Calculated properties

wurtzite aluminium nitride in P6_3mc, Mg_Al-Zr_Al pair, charge +1, spin 1/2, about Cs symmetry, nucleus: N with 4 Al at 1.89 Å, 2.9 Å from the atom with the most spin | hybrid DFT (HSE06) | ¹⁴N Fermi contact hyperfine constant 2.37 MHz | axial part b of the ¹⁴N hyperfine interaction (A∥ = a_iso + 2b) 3.27 MHz | CQ(¹⁴N) 0.39 MHz | η 0.25 | Voronoi atomic spin population ρ 0.058 electrons | s-orbital spin population in the atom's PAW sphere 0.002 electrons
m-zirconium(IV) oxide, F_O-N_O pair, charge -1, spin 1/2, on the O site with 4 Zr at a mean 2.21 Å and the O site with 3 Zr at a mean 2.09 Å, about C1 symmetry, nucleus: N with 4 Zr at 2.11 to 2.22 Å, part of the defect, 4.58 Å from the atom with the most spin | r2SCAN on HSE06 geometries (remark: in a test radical the isotropic part was over 25% off the all-electron value) | ¹⁴N Fermi contact hyperfine constant 0.15 MHz | axial part b of the ¹⁴N hyperfine interaction (A∥ = a_iso + 2b) 0.08 MHz
hexagonal gallium mononitride, Cd_Ga-Mn_Ga pair, charge -1, spin 2, about Cs symmetry, nucleus: N with 1 Mn at 1.87 Å, 2 Ga at 1.90 Å and 1 Cd at 2.22 Å, 1.87 Å from the atom with the most spin | PBEsol on HSE06 geometries | ¹⁴N Fermi contact hyperfine constant 0.07 MHz | axial part b of the ¹⁴N hyperfine interaction (A∥ = a_iso + 2b) -1.34 MHz | Voronoi atomic spin population ρ 0.030 electrons
h-boron nitride in P6_3/mmc, Al_B-Si_B pair, at the measured lattice, charge 0, spin 1/2, about C1 symmetry, nucleus: N with 1 B at 1.41 Å, 1 Si at 1.68 Å and 1 Al at 1.75 Å, 1.68 Å from the atom with the most spin | DD-PBE0 on HSE06 geometries | ¹⁴N Fermi contact hyperfine constant 14.2 MHz | axial part b of the ¹⁴N hyperfine interaction (A∥ = a_iso + 2b) 5.14 MHz | CQ(¹⁴N) -2.07 MHz | Voronoi atomic spin population ρ 0.092 electrons